Calculations on a Ga atom (bonded to 4 O at 1.81 to 1.92 Å) in amorphous InGaZnO4 (defect-free, quenched sample 6) with HSE06 on r2SCAN geometries (remark: such values missed their lab check; a learned potential made the glass) yield a quadrupole coupling C_Q of ⁷¹Ga of 19.8 MHz.